Computed values

LDA run on Ge2Sb4Se3Te5 (Cm, No. 8), ultrathin sheet, 1-layer-thick film finished: hole effective mass mh* harmonically averaged over directions = 0.379 m₀
GGA-PBEsol run on ordered PbS0.75Se0.25 (P4/mmm, No. 123) finished: lattice constant a = 4.209 Å, c-axis length = 11.90 Å